When Ra2PI (space group R-3m) is calculated with r2SCAN+rVV10, the NN Ra–P separation is 3.29 Å and the NN Ra–I separation is 3.79 Å.

We ran r2SCAN on RuSc<sub>4</sub>Te (space group P2<sub>1</sub>/m, No. 11) and found that its Bader partial charge averaged over Sc sites is 1.15 e, its Bader partial charge averaged over Ru sites is -2.84 e and its Bader partial charge averaged over Te sites is -1.77 e.